Calculated properties

compound; case; functional; remark; q_stable at EF = E_VBM of orthorhombic Hf0.5Zr0.5O2 [e]; stable charge state with the Fermi level at the CBM of orthorhombic Hf0.5Zr0.5O2 [e]
O interstitial near the o-Hf0.5Zr0.5O2(100)/a-Al2O3 interface; 4.7 Å into the orthorhombic Hf0.5Zr0.5O2 from interface 2, bonded to 1 Hf + 2 Zr at charge 0, bonded to 2 Hf + 2 Zr at charge -2; r2SCAN; "one site in one model; shallow levels aren't counted; the defect moves or rebonds away from this site; its depth differs with its charge"; 0.00; -2